Computed values

| Compound | Case | Theory | Remark | Result |
|---|---|---|---|---|
| amorphous In-Ga-Zn-O (In:Ga:Zn = 5:1:3) | O atom (of those within 4 Å) whose 1s level changes most at an O vacancy (charge +2) | LAK on r²SCAN geometries | such values missed their lab check; a learned potential made the glass; some sites aren't minima in HSE06; some sites include a lasting rearrangement of the glass | average absolute ¹⁷O quadrupole coupling constant C_Q for 27 sites 3.05 MHz; min abs(C_Q) of ¹⁷O over 27 sites 1.32 MHz; ¹⁷O NMR quadrupolar coupling magnitude abs(C_Q), highest of 27 sites 5.64 MHz; ¹⁷O C_Q magnitude std. dev. (1σ, 27 sites) 1.32 MHz; mean absolute nuclear quadrupole coupling constant C_Q of oxygen-17 across the 6 sites bonded to 2 indium and 2 zinc neighbours 2.36 MHz; mean absolute nuclear quadrupole coupling constant C_Q of oxygen-17 across the 5 sites bonded to 3 indium and 1 zinc neighbours 1.90 MHz |
| amorphous In-Zn oxide (In:Zn = 1:2) | O atom (of those within 4 Å) whose 1s level changes most at an O vacancy holding one H (charge -1; with two electrons trapped on metals) | LAK on r²SCAN geometries | such values missed their lab check; a learned potential made the glass; most sites may ionize in a larger cell; some sites include a lasting rearrangement of the glass; most sites are probably less stable than at charge +1 | mean absolute nuclear quadrupole coupling constant C_Q of oxygen-17 across the 6 sites bonded to 1 indium and 3 zinc neighbours 2.41 MHz; size of the quadrupole coupling C_Q of ¹⁷O, mean over the 3 sites where it's bonded to 4 Zn 2.34 MHz |
| amorphous Ga-Zn oxide (Ga:Zn = 2:1) | hydroxyl's O at an O vacancy holding two H (charge +2) | LAK on r²SCAN geometries | such values missed their lab check; a learned potential made the glass; some sites include a lasting rearrangement of the glass | average absolute ¹⁷O quadrupole coupling constant C_Q for 8 sites 6.09 MHz; min abs(C_Q) of ¹⁷O over 8 sites 4.40 MHz; ¹⁷O NMR quadrupolar coupling magnitude abs(C_Q), highest of 8 sites 7.61 MHz; ¹⁷O C_Q magnitude std. dev. (1σ, 8 sites) 1.00 MHz |
| a-In-Zn-O (cation ratio In:Zn = 2:1) | hydroxyl's O at interstitial H (charge -1; with two electrons trapped on metals) | DFT (r2SCAN) | such values missed their lab check; a learned potential made the glass; most sites may ionize in a larger cell; some sites aren't minima in HSE06; most sites include a lasting rearrangement of the glass; most sites are probably less stable than at charge +1 | average absolute ¹⁷O quadrupole coupling constant C_Q for 33 sites 5.41 MHz; min abs(C_Q) of ¹⁷O over 33 sites 4.08 MHz; ¹⁷O NMR quadrupolar coupling magnitude abs(C_Q), highest of 33 sites 7.53 MHz; ¹⁷O C_Q magnitude std. dev. (1σ, 33 sites) 0.80 MHz; size of the quadrupole coupling C_Q of ¹⁷O, mean over the 6 sites where it's bonded to 2 In 5.56 MHz; mean absolute nuclear quadrupole coupling constant C_Q of oxygen-17 across the 7 sites bonded to 2 indium and 1 zinc neighbours 5.29 MHz |
| a-InGaZnO4 cooled at a rate of 3 × 10¹² K/s | hydroxyl's O at interstitial H (charge +1) | HSE06 on r²SCAN geometries | such values missed their lab check; a learned potential made the glass; some sites include a lasting rearrangement of the glass | mean absolute nuclear quadrupole coupling constant C_Q of oxygen-17 across the 4 sites bonded to 1 indium and 1 gallium neighbours 5.53 MHz |
| a-Ga-Zn-O (cation ratio Ga:Zn = 1:2) | hydroxyl's O at interstitial H (charge +1) | LAK on r²SCAN geometries | such values missed their lab check; a learned potential made the glass; most sites include a lasting rearrangement of the glass | size of the quadrupole coupling C_Q of ¹⁷O, mean over the 3 sites where it's bonded to 2 Zn 6.55 MHz; size of the quadrupole coupling C_Q of ¹⁷O, mean over the 9 sites where it's bonded to 3 Zn 5.74 MHz |
| amorphous In-Ga-Zn-O (In:Ga:Zn = 3:2:1) | O atom (of those within 4 Å) whose 1s level changes most at interstitial H (charge -1) | HSE06 on r²SCAN geometries | such values missed their lab check; a learned potential made the glass; some sites aren't minima in HSE06; some sites include a lasting rearrangement of the glass; most sites probably have a lower form | average absolute ¹⁷O quadrupole coupling constant C_Q for 32 sites 3.63 MHz; min abs(C_Q) of ¹⁷O over 32 sites 1.29 MHz; ¹⁷O NMR quadrupolar coupling magnitude abs(C_Q), highest of 32 sites 7.07 MHz; ¹⁷O C_Q magnitude std. dev. (1σ, 32 sites) 1.56 MHz; mean absolute nuclear quadrupole coupling constant C_Q of oxygen-17 across the 7 sites bonded to 2 indium and 1 gallium neighbours 5.34 MHz; mean absolute nuclear quadrupole coupling constant C_Q of oxygen-17 across the 5 sites bonded to 2 indium and 2 gallium neighbours 2.82 MHz |
| amorphous In-Ga-Zn-O (In:Ga:Zn = 3:1:1) | O atom (of those within 4 Å) whose 1s level changes most at an O vacancy holding one H (charge +1) | DFT (r2SCAN) | such values missed their lab check; a learned potential made the glass; some sites include a lasting rearrangement of the glass | average absolute ¹⁷O quadrupole coupling constant C_Q for 24 sites 3.32 MHz; min abs(C_Q) of ¹⁷O over 24 sites 1.23 MHz; ¹⁷O NMR quadrupolar coupling magnitude abs(C_Q), highest of 24 sites 5.47 MHz; ¹⁷O C_Q magnitude std. dev. (1σ, 24 sites) 1.31 MHz; mean absolute nuclear quadrupole coupling constant C_Q of oxygen-17 across the 5 sites bonded to 2 indium and 2 zinc neighbours 3.07 MHz; size of the quadrupole coupling C_Q of ¹⁷O, mean over the 3 sites where it's bonded to 3 In 4.48 MHz |
| a-In-Zn-O (cation ratio In:Zn = 1:5) | O atom (of those within 4 Å) whose 1s level changes most at an O vacancy holding one H (charge -1; with two electrons trapped on metals) | HSE06 on r²SCAN geometries | such values missed their lab check; a learned potential made the glass; most sites may ionize in a larger cell; some sites include a lasting rearrangement of the glass; most sites are probably less stable than at charge +1 | average absolute ¹⁷O quadrupole coupling constant C_Q for 19 sites 2.54 MHz; min abs(C_Q) of ¹⁷O over 19 sites 0.85 MHz; ¹⁷O NMR quadrupolar coupling magnitude abs(C_Q), highest of 19 sites 4.86 MHz; ¹⁷O C_Q magnitude std. dev. (1σ, 19 sites) 1.17 MHz; mean absolute nuclear quadrupole coupling constant C_Q of oxygen-17 across the 4 sites bonded to 2 indium and 2 zinc neighbours 2.37 MHz; mean absolute nuclear quadrupole coupling constant C_Q of oxygen-17 across the 7 sites bonded to 1 indium and 3 zinc neighbours 1.92 MHz |
| amorphous In-Zn oxide (In:Zn = 1:3) | hydroxyl's O at an O vacancy holding two H (charge +2) | DFT (r2SCAN) | such values missed their lab check; a learned potential made the glass | average absolute ¹⁷O quadrupole coupling constant C_Q for 7 sites 5.42 MHz; min abs(C_Q) of ¹⁷O over 7 sites 4.10 MHz; ¹⁷O NMR quadrupolar coupling magnitude abs(C_Q), highest of 7 sites 6.38 MHz; ¹⁷O C_Q magnitude std. dev. (1σ, 7 sites) 0.86 MHz |
| amorphous In-Ga-Zn oxide (In:Ga:Zn = 4:1:1) | hydroxyl's O at interstitial H (charge +1) | HSE06 on r²SCAN geometries | such values missed their lab check; a learned potential made the glass; some sites aren't minima in HSE06; some sites include a lasting rearrangement of the glass | average absolute ¹⁷O quadrupole coupling constant C_Q for 30 sites 5.00 MHz; min abs(C_Q) of ¹⁷O over 30 sites 2.89 MHz; ¹⁷O NMR quadrupolar coupling magnitude abs(C_Q), highest of 30 sites 6.75 MHz; ¹⁷O C_Q magnitude std. dev. (1σ, 30 sites) 1.02 MHz; size of the quadrupole coupling C_Q of ¹⁷O, mean over the 4 sites where it's bonded to 2 In 5.37 MHz; mean absolute nuclear quadrupole coupling constant C_Q of oxygen-17 across the 4 sites bonded to 2 indium and 1 gallium neighbours 5.16 MHz |